First-principles data

When a surface Hf atom (bonded to 6 O, and to Cl of the adsorbate; 1.4 Å below the adsorbate-free surface's top heavy atom) beside intact adsorbed TaCl5 on amorphous HfO2 with 6.7 OH per nm² (coverage 0.84 per nm²) is calculated with PBEsol ΔSCF on r2SCAN+rVV10 geometries (remark: its lab check passed, but had no case like this; one small patch, and a learned potential made the glass; its calibration, in a metal, may not carry over; a bond of the surface opens; less sure for a transition metal in a compound), the Hf 4f7/2 XPS peak position on a binding-energy scale zeroed at the adsorbate-free surface's vacuum level and calibrated with one measured line is 20.85 eV.
When a Hf atom (in C5H5Hf; bonded to 5 C, and to 3 O of the surface) of the adsorbed product of the step O-H* + (O)2Hf(C5H5)(NMe2)* → (O)3Hf(C5H5)* + HNMe2 (earlier: HfCp(NMe2)3 binds at O-H and loses NMe2 as HNMe2, then the grafted group loses NMe2 as HNMe2 to another O-H) on non-crystalline SiO2 carrying 4.1 OH per nm² of surface (coverage 0.69 per nm²) is calculated with PBEsol ΔSCF on r2SCAN+rVV10 geometries (remark: its lab check passed, but had no case like this; one small patch, and a learned potential made the glass; the surface is metastable, as it has a lower form; its calibration, in a metal, may not carry over; the product may have lower forms; less sure for a transition metal in a compound), the Hf 4f7/2 XPS peak position on a binding-energy scale zeroed at the adsorbate-free surface's vacuum level and calibrated with one measured line is 22.42 eV.